Simulation summary

- monoclinic Mg3Se2S (Pm): r2SCAN cell volume per atom 24.9 Å^3/atom